- W at the [1-100](11-21) STGB in hcp Ru (tilt axis [1-100], boundary plane (11-21)), solute replacing Ru at 3.2 Å from the GB plane, coverage of 1 atom per 0.84 nm²: DFT-r2SCAN (remark: this method missed its lab check) segregation energy relative to a substitutional site in bulk Ru (negative = favorable segregation) -0.05 eV